{"formula": "Si(100)-(2×1), with one H on each dimer atom", "case": "etch step (*Si)SiCl3 + HCl(g) → *SiH + SiCl4(g) (HCl breaking the last Si-Si back bond; once the site has reacted with 2 HCl), 1.18 nm² cell", "xc": "r²SCAN+rVV10", "remark": "other bonds change too", "length of the newly formed Si-H bond in the product [Å]": 1.48}
{"formula": "Si0.5Ge0.5(100)-(2×1), with one H on each dimer atom", "case": "etch step H(g) → H (on its neighbour Si), with the surface's Si-Si parted (the first reaction of H• near the Ge-Si dimer bond of (*Ge)2(*SiH)GeH), 1.22 nm² cell", "xc": "r²SCAN+rVV10", "remark": "one random arrangement of the alloy", "length of the newly formed Si-H bond in the product [Å]": 1.50}